Calculated properties

* L12 VPd<sub>3</sub>: DFT (r2SCAN) mass density 10.51 g/cm^3, E<sub>hull</sub> (compound itself excluded from the hull) 7 meV/atom, cohesive energy 4.51 eV atom⁻¹, electronic density of states at the Fermi level N(E<sub>F</sub>) 0.55 per eV per atom
* BaCoO<sub>2</sub> (Cmcm, orthorhombic): DFT (r2SCAN) mass density 6.05 g/cm^3, E<sub>hull</sub> (compound itself excluded from the hull) -31 meV/atom, cohesive energy 5.16 eV atom⁻¹
* CuSn2Sb3 (Cm): r²SCAN+rVV10 mass density 6.70 g/cm^3, E<sub>hull</sub> (compound itself excluded from the hull) 94 meV/atom, cohesive energy 3.16 eV atom⁻¹, electronic density of states at the Fermi level N(E<sub>F</sub>) 0.36 per eV per atom
* Tb2Ni2Al (Cmmm): DFT (r2SCAN) mass density 8.00 g/cm^3, E<sub>hull</sub> (compound itself excluded from the hull) 46 meV/atom, electronic density of states at the Fermi level N(E<sub>F</sub>) 0.54 per eV per atom
* Bi3Te4 (R-3m): r²SCAN+rVV10 mass density 7.83 g/cm^3, E<sub>hull</sub> (compound itself excluded from the hull) 68 meV/atom, cohesive energy 2.71 eV atom⁻¹, electronic density of states at the Fermi level N(E<sub>F</sub>) 0.47 per eV per atom
* ilmenite-type NaNbO<sub>3</sub> (R-3, rhombohedral): DFT (LDA) mass density 4.45 g/cm^3, E<sub>hull</sub> (compound itself excluded from the hull) 15 meV/atom [experiment: NaNbO3 (orthorhombic, Pbcm): density 4.55 g/cm³]
* ZrNbCu (P4/nmm): DFT (r2SCAN) mass density 7.83 g/cm^3, E<sub>hull</sub> (compound itself excluded from the hull) 34 meV/atom, cohesive energy 5.41 eV atom⁻¹, electronic density of states at the Fermi level N(E<sub>F</sub>) 0.84 per eV per atom
* Au2Sb3 (P63/mmc): r²SCAN+D4 mass density 10.50 g/cm^3, electronic density of states at the Fermi level N(E<sub>F</sub>) 0.422 per eV per atom
* TlPb<sub>15</sub>Se<sub>16</sub> (Im-3m, cubic): r²SCAN+rVV10 mass density 8.24 g/cm^3, E<sub>hull</sub> (compound itself excluded from the hull) 7 meV/atom, cohesive energy 3.52 eV atom⁻¹, electronic density of states at the Fermi level N(E<sub>F</sub>) 0.16 per eV per atom
* LaNi<sub>4</sub>O(AsO<sub>3</sub>)(AsO<sub>4</sub>)<sub>2</sub> (P1, triclinic): DFT (r2SCAN) mass density 5.37 g/cm^3, E<sub>hull</sub> (compound itself excluded from the hull) 150 meV/atom, cohesive energy 4.78 eV atom⁻¹
* LiSrPd<sub>2</sub>As<sub>2</sub> (P-3m1, trigonal): DFT (r2SCAN) mass density 6.63 g/cm^3, E<sub>hull</sub> (compound itself excluded from the hull) 9 meV/atom, cohesive energy 3.74 eV atom⁻¹, electronic density of states at the Fermi level N(E<sub>F</sub>) 0.49 per eV per atom
* Ta<sub>2</sub>NbRu (Fm-3m, cubic): DFT (r2SCAN) mass density 13.93 g/cm^3, E<sub>hull</sub> (compound itself excluded from the hull) 20 meV/atom, cohesive energy 7.45 eV atom⁻¹, electronic density of states at the Fermi level N(E<sub>F</sub>) 0.59 per eV per atom
* ScTi (Pbcm): DFT (r2SCAN) mass density 3.59 g/cm^3, E<sub>hull</sub> (compound itself excluded from the hull) 46 meV/atom, cohesive energy 4.31 eV atom⁻¹, electronic density of states at the Fermi level N(E<sub>F</sub>) 0.27 per eV per atom
* CaV<sub>2</sub>O<sub>4</sub> (P2<sub>1</sub>/c, monoclinic): r²SCAN+U mass density 4.61 g/cm^3, E<sub>hull</sub> (compound itself excluded from the hull) -72 meV/atom
* Ti<sub>4</sub>Ga<sub>3</sub>C<sub>6</sub> (P6<sub>3</sub>/mmc, hexagonal): DFT (r2SCAN) mass density 5.53 g/cm^3, E<sub>hull</sub> (compound itself excluded from the hull) 255 meV/atom, cohesive energy 5.96 eV atom⁻¹, electronic density of states at the Fermi level N(E<sub>F</sub>) 0.11 per eV per atom
* Ag<sub>18</sub>Bi<sub>5</sub>WSe<sub>18</sub> (P3, trigonal): r²SCAN+rVV10 mass density 7.83 g/cm^3, E<sub>hull</sub> (compound itself excluded from the hull) 117 meV/atom, cohesive energy 3.16 eV atom⁻¹, electronic density of states at the Fermi level N(E<sub>F</sub>) 0.00 per eV per atom